First-principles data

## single ruthenium adatom on W(110) whose surface layer is a quarter Zr
r2SCAN+rVV10 results
remark: the added element's arrangement is assumed
nearest-neighbor W distance at the saddle point of the minimum-barrier hop: 2.25 Å
height h at the TS of the most favorable hop, above the top atom of the clean surface: 1.62 Å
Bader charge at the saddle point of the lowest-barrier hop: -0.65 e
abs(μ$_{spin}$) on the adatom (Hirshfeld, easiest-hop saddle): 0.00 Bohr magnetons